[DFT (r2SCAN)] amorphous SiO2–ZrO2–La2O3 (43.7 mol% SiO2, 41.4 mol% ZrO2, 14.9 mol% La2O3) (remark: a learned potential made the glass): total dielectric constant (electronic + ionic) = 15.3
[DFT (r2SCAN)] amorphous Si39As15Se46 (at.%) (remark: a learned potential made the glass): total dielectric constant (electronic + ionic) = 9.04
[DFT (r2SCAN)] amorphous Ta58Hf42 oxide (remark: a learned potential made the glass): total dielectric constant (electronic + ionic) = 17.2
[DFT (r2SCAN)] amorphous In64Ga23Hf13 oxide (remark: a learned potential made the glass): total dielectric constant (electronic + ionic) = 15.7
[DFT (r2SCAN)] amorphous In2O3–Al2O3–SiO2 (61.4 mol% In2O3, 14 mol% Al2O3, 24.6 mol% SiO2) (remark: a learned potential made the glass): total dielectric constant (electronic + ionic) = 14.8
[DFT (r2SCAN)] amorphous Si57Zr17Al14Ti12 oxide (remark: a learned potential made the glass): total dielectric constant (electronic + ionic) = 7.09
[DFT (r2SCAN)] amorphous Si93Ba7 oxynitride with 40% N (remark: a learned potential made the glass): total dielectric constant (electronic + ionic) = 6.79
[DFT (r2SCAN)] amorphous Al2O3–MgO–SiO2–K2O (36 mol% Al2O3, 30.2 mol% MgO, 25.9 mol% SiO2, 7.9 mol% K2O) (remark: a learned potential made the glass): total dielectric constant (electronic + ionic) = 7.11